DFT results

MnCo7 (P4/mmm, tetragonal), -1.2% equibiaxial strain in (001); DFT-PBEsol (remark: doubtful); energy relative to the unstrained structure 3.440 meV atom⁻¹
GeSi3 (Pmc21), +4.5% shear strain between [001] and [100]; DFT-PBEsol; energy relative to the unstrained structure 5.970 meV atom⁻¹; shear stress τ 2.057 GPa
YScN2 (P4/mmm, tetragonal), uniaxial strain ∥ [110]: +0.8%; optB86b-vdW; energy relative to the unstrained structure 0.783 meV atom⁻¹; uniaxial stress (+ tensile, − compressive) 2.551 GPa
Ta2NbCo9 (P-3m1, trigonal), +2% equibiaxial strain in (10-10); PET-MAD-S 1.6 (machine-learned potential); energy relative to the unstrained structure 13.61 meV atom⁻¹; mean biaxial stress (tension positive) 9.120 GPa
AlBNAs (P-6m2, hexagonal), uniaxial strain ∥ [11-20]: +1%; PET-OMat-S+D3(BJ) (machine-learned potential); energy relative to the unstrained structure 1.515 meV atom⁻¹; uniaxial stress (+ tensile, − compressive) 3.255 GPa
SnSb2Te4 (I-4m2, tetragonal), [001] axis strained by -3%, remaining dimensions unchanged; PET-OMAD-S (machine-learned potential); energy relative to the unstrained structure 10.01 meV atom⁻¹; uniaxial stress (+ tensile, − compressive) -3.480 GPa
anatase-type SnO2, [001] axis strained by +3%, remaining dimensions unchanged; DFT (LDA); energy relative to the unstrained structure 7.116 meV atom⁻¹; uniaxial stress (+ tensile, − compressive) 6.069 GPa
W2MoS3Se3, sheet, -1.2% uniaxial strain in its plane, at right angles to a shortest lattice vector; PET-MAD-S 1.6 (machine-learned potential); energy relative to the unstrained structure 1.679 meV atom⁻¹; 2D uniaxial stress σ (positive in tension) -1.471 N/m